Simulation summary

Calculations on the insertion of BCl into H3Si-GeH3 with MP2 (Psi4) yield an energy of the insertion transition state relative to the free reactants of 48.70 kJ mol⁻¹, a reaction energy ΔE of -224.92 kJ mol⁻¹ and a ΔE_ST of the inserting species of 217.95 kJ mol⁻¹.

With r2SCAN (PySCF), we obtain for H3C-GeH3 bond activation by insertion of CCl(SH) an energy of the insertion transition state relative to the free reactants of 81.59 kJ mol⁻¹, a reaction energy ΔE of -236.21 kJ mol⁻¹ and a ΔE_ST of the inserting species of 62.53 kJ mol⁻¹.

With CCSD(T) (PySCF, jul-cc-pV(D+d)Z), we obtain for H3Si-SiH3 bond activation by insertion of Al(SH) an energy of the insertion transition state relative to the free reactants of 132.19 kJ mol⁻¹, a reaction energy ΔE of -78.99 kJ mol⁻¹ and a ΔE_ST of the inserting species of 226.71 kJ mol⁻¹.

Calculations on H3Si-GeH3 bond activation by insertion of B(OH) with OrbMol (a learned potential, on PBE0 structures) yield an energy of the insertion transition state relative to the free reactants of 64.26 kJ mol⁻¹, a reaction energy ΔE of -164.84 kJ mol⁻¹ and a ΔE_ST of the inserting species of 276.15 kJ mol⁻¹.

Calculations on the insertion of N(NH2) into H3Si-SiH3 with OrbMol (a learned potential, on PBE0 structures) yield an energy of the insertion transition state relative to the free reactants of 11.94 kJ mol⁻¹, a reaction energy ΔE of -289.89 kJ mol⁻¹ and a ΔE_ST of the inserting species of 66.27 kJ mol⁻¹.

Calculations on the insertion of SiHCl into H3Si-Cl with CCSD(T) at the basis limit yield an energy of the insertion transition state relative to the free reactants of 14.38 kJ mol⁻¹ and a reaction energy ΔE of -189.90 kJ mol⁻¹.

With CCSD(T) (PySCF, basis: jun-cc-pV(T+d)Z), we obtain for H3C-SiH2Cl bond activation by insertion of Al(CH3) an energy of the insertion transition state relative to the free reactants of 114.90 kJ mol⁻¹, a reaction energy ΔE of -94.08 kJ mol⁻¹ and a ΔE_ST of the inserting species of 200.24 kJ mol⁻¹.

Calculations on H3C-SiH3 bond activation by insertion of Al(SH) with HSE06 (Psi4) yield an energy of the insertion transition state relative to the free reactants of 138.82 kJ mol⁻¹, a reaction energy ΔE of -99.66 kJ mol⁻¹ and a ΔE_ST of the inserting species of 209.19 kJ mol⁻¹.

With ωB97M-V (Psi4, def2-TZVPD), we obtain for H3Si-GeH3 bond activation by insertion of CHF an energy of the insertion transition state relative to the free reactants of 1.96 kJ mol⁻¹, a reaction energy ΔE of -318.35 kJ mol⁻¹ and a ΔE_ST of the inserting species of 68.05 kJ mol⁻¹.

Calculations on the insertion of GeH(NH2) into H3Si-SiH3 with OrbMol (a learned potential, on PBE0 structures) yield an energy of the insertion transition state relative to the free reactants of 65.38 kJ mol⁻¹, a reaction energy ΔE of -96.90 kJ mol⁻¹ and a ΔE_ST of the inserting species of 181.42 kJ mol⁻¹.

With MP2 (PySCF), we obtain for H3C-SiH3 bond activation by insertion of B(OH) an energy of the insertion transition state relative to the free reactants of 106.27 kJ mol⁻¹, a reaction energy ΔE of -214.27 kJ mol⁻¹ and a ΔE_ST of the inserting species of 270.87 kJ mol⁻¹.

Calculations on H3C-SiH3 bond activation by insertion of SiH(NH2) with MP2 (PySCF) yield an energy of the insertion transition state relative to the free reactants of 103.77 kJ mol⁻¹ and a ΔE_ST of the inserting species of 160.06 kJ mol⁻¹.